Computed values

* As₄GeTe₇ (P-3m1): r²SCAN+rVV10 shifted to the HSE06 gap refractive index for 589 nm light polarised normal to the c axis 4.54, refractive index along the c axis at 589 nm 5.77
* MgO₆P₂ (C2/c): r²SCAN shifted to the HSE06 gap index of refraction at 589 nm approximately perpendicular to the bc-plane 1.57, index of refraction for b-polarized light (589 nm) 1.58, n(589 nm) at 8° from c 1.59; vs observed: MgO6P2 (amorphous): refractive index 1.4974 (at 546.06 nm, melt-quenched glass)